M'-LuTaO₄ (No. 13) by HSE -> calculated lowest direct bandgap 6.119 eV
zinc-blende BeSe (No. 216), under biaxial strain of +2.4% in the (111) plane, other dimensions fixed by LAK -> calculated lowest direct bandgap 4.920 eV [measured: unstrained BeSe (zincblende, F-43m): smallest direct gap 5.5 eV (direct gap at zone centre)]
Mg3MoP4 (Pmn21), +1% uniaxial strain along [100] by B1WC -> calculated lowest direct bandgap 1.664 eV
Sn₆SeTe₅ (No. 12), lattice parameters set to Pb₆SeTe₅ values by r2SCAN0 -> calculated lowest direct bandgap 0.950 eV
HgTl2PbBr4 (C2/m) by LAK -> calculated lowest direct bandgap 2.806 eV
K₂HfCl₂I₄ (No. 12), uniaxial [001] strain of +2.4%, laterally clamped by evGW@r2SCAN -> calculated lowest direct bandgap 5.121 eV
NaSbSe₃ (No. 12), lattice parameters set to NaPSe₃ values by HISS+SOC -> calculated lowest direct bandgap 1.740 eV
Mg₂CdO₃ (No. 164), pressurized to 2 GPa by HSE -> calculated lowest direct bandgap 3.868 eV